{"formula": "GaCdPdBa", "sg": "R3m", "case": "in the unit cell of BaPdInGa", "xc": "PET-MAD-S 1.6 (machine-learned potential)", "softest optical mode frequency at q = 0 (negative if unstable) [cm^-1]": 64.64}
{"formula": "zinc blende GaN", "case": "+3% [110]/[001] shear strain", "xc": "DFT (PBEsol)", "softest optical mode frequency at q = 0 (negative if unstable) [cm^-1]": 525.0, "one-third of the trace of the high-frequency dielectric tensor": 5.959, "direction-averaged n(0)": 2.441, "measured": "unstrained GaN (zinc blende, F-43m): electronic permittivity 5.35 (single crystal, 300 K), refractive index 2.3 (infrared)"}
{"formula": "SnHf₃O₈", "sg": "I-42m", "case": "under biaxial strain of +3.6% in the (001) plane, other dimensions fixed", "xc": "DFT (PBEsol)", "softest optical mode frequency at q = 0 (negative if unstable) [cm^-1]": 24.72, "one-third of the trace of the high-frequency dielectric tensor": 5.264, "direction-averaged n(0)": 2.294, "birefringence (ne − no)": -0.149}
{"formula": "Hf₂ZnCaO₆", "sg": "Imm2", "xc": "DFT (PBEsol)", "softest optical mode frequency at q = 0 (negative if unstable) [cm^-1]": -70.46, "one-third of the trace of the high-frequency dielectric tensor": 4.763, "direction-averaged n(0)": 2.182}